DFT results

compound	space group	system	method	remark	result
the reaction H2O* + O* → 2 OH* on Si/Ti-terminated C54-TiSi2(131) (axes a < b < c)	-	-	rev-vdW-DF2	-	O-H distance in the transition state (breaking bond) 1.26 Å; H-O distance in the transition state (forming bond) 1.18 Å; magnitude of the transition state's imaginary frequency (rigid slab) 746 cm-1; net Bader charge on the adsorbate in the transition state -1.45 e; zero-point correction to the forward barrier -0.12 eV
dehydrogenation of Hacac* to acac* and H* over Rh(100)	-	Hacac: acetylacetone (enol), acac: acetylacetonate	RPBE//rev-vdW-DF2	not checked against measurements	reaction energy (each species adsorbed separately) -0.01 eV
Si vacancy with N in place of C beside it near the interface of nitrided SiO2 on the polar faces of 4H-SiC	-	depth 3.2 Å into 4H-SiC measured from interface 1, the (0001) Si face of 4H-SiC facing nitrided SiO$_{2}$	r²SCAN	one site in one model; includes a wider rearrangement of the stack; a broken-symmetry spin state; the same calculation in HSE06 missed its lab check	transition level above valence band of 4H-SiC (+1/0) 0.00 eV
otherwise H-covered Si(110)	-	band of the Si-Cl stretch of Cl bonded to Si (one mode per cell) at the reacting site after the step GeCl4(g) → GeCl3* + Cl* (at two bonded surface atoms (bare Si and bare Si)), 1.3 nm² cell	PBEsol	the product may have lower forms	mean length of the stretching bonds 2.085 Å
zinc-blende InP	F-43m	C on P's site next to Se on P's site, charge 0, Cs symmetry, local vibrational mode: the 2nd highest of 3	r²SCAN	-	harmonic wavenumber 531 cm-1; harmonic wavenumber (64-site cell, one k-point) 538 cm-1; harmonic wavenumber (¹³C in place of ¹²C at the defect's C) 511 cm-1
pristine ruthenium (0001) substrate	-	adsorbed product of the step W(CO)6 → W(CO)5* + CO*, surface coverage 0.99 nm⁻²	r2SCAN on r2SCAN+rVV10 geometries	the product may have lower forms	work function with the adsorbate 5.36 eV
Ta(CH$_{3}$O)(NH$_{2}$)(ads) → Ta(CH$_{3}$O)(NH)(ads) + H(ads) on ε-TaN(10-11) (N termination)	-	-	r2SCAN+rVV10//rev-vdW-DF2	this method puts whole depositions too far uphill	reaction energy (each species adsorbed separately) -1.05 eV
short-circuited Pt/o-Hf$_{0.5}$Zr$_{0.5}$O$_{2}$/Pt heterostructure (polar Pca2_1 phase, all layers (111)-oriented)	-	6 cation planes thick, ordered alloy, fcc Pt strained to fit the film, abrupt single-domain model, polarization counted from cubic fluorite, with 1/2 O removed for each outermost cation at its top interface, polarized toward the top interface, planes counted from the interface that the polarization points away from	r2SCAN+rVV10	not checked against measurements; an electrode reconstructed	mean cation Bader charge in cation plane 1 2.63 e; mean cation Bader charge in cation plane 2 2.67 e; mean cation Bader charge in cation plane 3 2.67 e; mean cation Bader charge in cation plane 4 2.67 e; mean cation Bader charge in cation plane 5 2.67 e; mean cation Bader charge in cation plane 6 2.46 e
hydroxylated anatase TiO2(001), with 4.7 terminal OH per nm²	-	reaction O-Ti(OtBu)3* + H2O → O-Ti(OH)(OtBu)2* + tBuOH (co-reactant's ligand exchange; following O-H* + Ti(OtBu)4 → O-Ti(OtBu)3* + tBuOH; the grafted Ti is bonded to one O and one OH of the surface), 1.28 nm² cell	rev-vdW-DF2//r2SCAN+rVV10	not checked against measurements	adsorption energy before reaction (negative if bound) -0.61 eV; reaction energy (from the separated reactants to the separated products) 0.43 eV; reaction energy (from the separated reactants to the separated products, at the best site found) 0.10 eV; reaction energy (from the separated reactants to the adsorbed products, before desorption) -0.15 eV; desorption energy of the gaseous product 0.58 eV
vertically stacked bilayer of SnSSe over GaSe (SnSSe ordered Se-Sn-S from below) in AbbA CaB stacking	-	anion positions in capital letters, lowest plane first, strained to remove the lattice mismatch	HSE06 on r2SCAN+rVV10 geometries	not checked against measurements	valence band maximum relative to the vacuum above (at 0.21 of the way from Γ to K) -6.541 eV; share of the valence band maximum on layer 1 from the bottom 90 %; share of the valence band maximum on layer 2 from the bottom 10 %; conduction band minimum relative to the vacuum above (at M) -5.232 eV; share of the conduction band minimum on layer 1 from the bottom 1 %; share of the conduction band minimum on layer 2 from the bottom 99 %
a free-standing (0001) film of 6 cation layers cut from wurtzite (P63mc) GaN	-	2×2 cell, with 2 × (OH⁻ added on the positive face and H⁺ added on the negative face) per 35 Å² cell	r2SCAN+rVV10	not checked against measurements	change from the bulk in the spacing between cation layers 1 and 2 (counted from the polarization's positive face) 3.8 %; change from the bulk in the spacing between cation layers 2 and 3 (counted from the polarization's positive face) -0.8 %; change from the bulk in the spacing between cation layers 3 and 4 (counted from the polarization's positive face) -0.6 %; change from the bulk in the spacing between cation layers 4 and 5 (counted from the polarization's positive face) -0.6 %; change from the bulk in the spacing between cation layers 5 and 6 (counted from the polarization's positive face) -0.5 %
CO_Se in free-standing monolayer 1T-PtSe$_{2}$	-	-	r2SCAN+rVV10 + spin-orbit coupling	such values missed their lab check	transition level above valence band (+1/0) -0.13 eV; transition level below conduction band (+1/0) 1.52 eV; transition level relative to the vacuum level (+1/0) -5.88 eV; transition level above valence band (0/-1) 0.99 eV; transition level below conduction band (0/-1) 0.41 eV; transition level relative to the vacuum level (0/-1) -4.76 eV